compound, space group, system, method, remark, ³¹P Fermi contact hyperfine constant [MHz], ³¹P dipolar HFC A_dip (A∥ = A_iso + 2A_dip) [MHz]
zinc-blende GaP, F-43m, "N on P's site next to Si on Ga's site, charge 0, spin 1/2, about Cs symmetry, nucleus: P with 4 Ga at 2.36 to 2.38 Å, 6.13 Å from the atom with the most spin, mean of 2 alike", r²SCAN on HSE06 geometries, probably depends on the cell's size; the isotropic part lacks core polarization, 89.1, 2.83
zinc-blende InP, F-43m, "vacancy–H complex (V_In–H_i), charge -1, spin 1/2, about Cs symmetry, nucleus: P with 3 In at 2.56 Å, with the most spin", HSE06, the isotropic part lacks core polarization, 261, 238